Calculated properties

LAK + Landauer transport gives Ti at the symmetric tilt GB in hcp Ru with boundary plane (11-24) and tilt axis [1-100] (replacing Ru, 1.55 solute atoms per nm²) (remark: the same calculation in r2SCAN missed its lab check on pure metals' clean boundaries; may not be converged) an excess specific resistance relative to the clean boundary of -0.013 fΩ m², an area-normalized resistance of 0.736 fΩ m², a mean electron reflectivity of 56.6 % and a Landauer conductance per unit cross-sectional area of 0.7686 ×10¹⁵ S/m².
LAK + Landauer transport gives H solute at the fcc Rh Σ5 (001) twist boundary (interstitial, 1.38 solute atoms/nm²) (remark: the same calculation in r2SCAN missed its lab check on pure metals' clean boundaries; may not be converged) an excess specific resistance relative to the clean boundary of 0.010 fΩ m², an area-normalized resistance of 0.385 fΩ m², a mean electron reflectivity of 48.0 % and a Landauer conductance per unit cross-sectional area of 1.247 ×10¹⁵ S/m².
r2SCAN + Landauer transport predicts that N interstitial at the asymmetric Σ75 (3 -4 0)/(2 -11 10) grain boundary in fcc Cu (misorientation 52.2°) (site 3 of 90, sorted from most to least stable with an ML potential, 1.04 solute atoms nm⁻²) (remark: this method missed its lab check on pure metals' clean boundaries; may depend on the cell's size; may not be converged) has an excess specific resistance relative to the clean boundary of 0.1 fΩ m², an area-normalized resistance of 0.296 fΩ m², a mean electron reflectivity of 25.7 % and a Landauer conductance per unit cross-sectional area of 0.8682 ×10¹⁵ S/m².
LAK + Landauer transport predicts that Cl in bcc Mo (at the Σ13 (510)[001] STGB) (replacing Mo, 1.32 solute atoms per nm²) (remark: the same calculation in r2SCAN missed its lab check on pure metals' clean boundaries; may not be converged) has an excess specific resistance relative to the clean boundary of 0.181 fΩ m², an area-normalized resistance of 0.806 fΩ m², a mean electron reflectivity of 49.0 % and a Landauer conductance per unit cross-sectional area of 0.6079 ×10¹⁵ S/m².
r2SCAN + Landauer transport gives the Si-decorated Σ3(111)/[1-10] coherent twin GB in fcc-Ir (replacing Ir, 3.12 solute atoms per nm²) (remark: this method missed its lab check on pure metals' clean boundaries; may not be converged) an excess specific resistance relative to the clean boundary of 0.305 fΩ m², an area-normalized resistance of 0.403 fΩ m², a mean electron reflectivity of 43.2 % and a Landauer conductance per unit cross-sectional area of 1.072 ×10¹⁵ S/m².
PBEsol + Landauer transport predicts that a symmetric Σ5 [001] tilt grain boundary on the (210) plane of CsCl-type NiAl containing S in place of Al (solute coverage of 5.45 nm⁻²) (remark: the same calculation in r2SCAN missed its lab check on pure metals' clean boundaries; may not be converged) has an excess specific resistance relative to the clean boundary of 0.151 fΩ m², an area-normalized resistance of 0.934 fΩ m², a mean electron reflectivity of 48.8 % and a Landauer conductance per unit cross-sectional area of 0.5231 ×10¹⁵ S/m².
PBEsol + Landauer transport predicts that θ-CuAl2 (101)[010] STGB containing Ag substituted for Al (solute coverage of 1.08 nm⁻²) (remark: the same calculation in r2SCAN missed its lab check on pure metals' clean boundaries; a lower structure of the clean boundary exists; may not be converged) has an excess specific resistance relative to the clean boundary of -0.029 fΩ m², an area-normalized resistance of 0.608 fΩ m², a mean electron reflectivity of 38.1 % and a Landauer conductance per unit cross-sectional area of 0.6260 ×10¹⁵ S/m².
PBEsol + Landauer transport predicts that carbon substituted for silicon at the (011) twin boundary in MnP-structured NiSi (solute coverage of 3.01 nm⁻²) (remark: the same calculation in r2SCAN missed its lab check on pure metals' clean boundaries; may not be converged) has an excess specific resistance relative to the clean boundary of 0.080 fΩ m², an area-normalized resistance of 1.86 fΩ m², a mean electron reflectivity of 51.5 % and a Landauer conductance per unit cross-sectional area of 0.2766 ×10¹⁵ S/m².
LAK + Landauer transport predicts that Cu substituting for Sc at the Σ5 (310)[001] symmetric tilt grain boundary in L12 Al3Sc (0.95 solute atoms per nm²) (remark: the same calculation in r2SCAN missed its lab check on pure metals' clean boundaries; may not be converged) has an excess specific resistance relative to the clean boundary of 0.31 fΩ m², an area-normalized resistance of 2.12 fΩ m², a mean electron reflectivity of 55.0 % and a Landauer conductance per unit cross-sectional area of 0.2598 ×10¹⁵ S/m².
PBEsol + Landauer transport gives interstitial O at the Σ5(210)[001] STGB in CsCl-type RuAl (solute coverage of 0.84 nm⁻²) (remark: the same calculation in r2SCAN missed its lab check on pure metals' clean boundaries; may not be converged) an excess specific resistance relative to the clean boundary of -0.030 fΩ m², an area-normalized resistance of 1.67 fΩ m², a mean electron reflectivity of 69.1 % and a Landauer conductance per unit cross-sectional area of 0.4133 ×10¹⁵ S/m².
LAK + Landauer transport gives Sn substituting for Ti at the (011) twin boundary in C54 TiSi2 (3.53 solute atoms per nm², with a the shortest axis and c the longest) (remark: the same calculation in r2SCAN missed its lab check on pure metals' clean boundaries; may not be converged) an excess specific resistance relative to the clean boundary of 1.34 fΩ m², an area-normalized resistance of 2.15 fΩ m², a mean electron reflectivity of 57.0 % and a Landauer conductance per unit cross-sectional area of 0.2647 ×10¹⁵ S/m².